Computed values

1. amorphous InGaZnO4 (cooled at 3 K/ps), O atom (bonded to 1 Ga and 2 Zn; 3.66 Å from the defect) at an O vacancy (charge +2; the missing O was bonded to 1 In, 1 Ga and 2 Zn; nearest metals Ga at 1.9 Å, In at 2.1 Å, Zn at 2.5 Å, Zn at 2.5 Å and In at 3.7 Å): r2SCAN (remark: not checked against measurements; a learned potential made the glass; without the cell's charged background, about 0.2 eV higher per unit of positive charge; with the core hole its sign may differ) initial-state O 1s binding-energy shift (relative to its element's mean in the defect-free film) -0.18 eV, initial-state O 1s binding-energy shift (relative to the same atom without the defect) -0.32 eV